First-principles data

* Ca₆TaO₈ (Fm-3m): DFT-r2SCAN elastic constant (C11) 210 GPa, elastic constant (C12) 60.2 GPa, elastic constant (C44) 71.3 GPa
* NbV₂S₆ (C2/m): r²SCAN+rVV10 elastic constant (C46) 25.9 GPa
* Nb5Te4 (I4/m): DFT-r2SCAN elastic constant (C11) 135 GPa, elastic constant (C12) 85.1 GPa, elastic constant (C13) 58.0 GPa, elastic constant (C33) 86.7 GPa, elastic constant (C44) 61.4 GPa, elastic constant (C66) 53.0 GPa
* La2CoPtO6 (P21/c): r²SCAN+U elastic constant (C11) 240 GPa, elastic constant (C12) 147 GPa, elastic constant (C13) 138 GPa, elastic constant (C22) 196 GPa, elastic constant (C23) 132 GPa, elastic constant (C33) 252 GPa
* TaW₃ (Cm): DFT-r2SCAN elastic constant (C46) 0.3 GPa
* Cu₂Au₆Ge (C2/m): DFT-r2SCAN elastic constant (C11) 150 GPa, elastic constant (C12) 138 GPa, elastic constant (C13) 119 GPa, elastic constant (C22) 173 GPa, elastic constant (C23) 131 GPa, elastic constant (C33) 155 GPa
* ζ-Mn₂N (Pbcn): DFT-r2SCAN elastic constant (C11) 212 GPa, elastic constant (C12) 68.4 GPa, elastic constant (C13) 50.1 GPa, elastic constant (C22) 226 GPa, elastic constant (C23) 56.8 GPa, elastic constant (C33) 216 GPa
* LuTiO₃ (Cc): r²SCAN+U elastic constant (C46) -0.7 GPa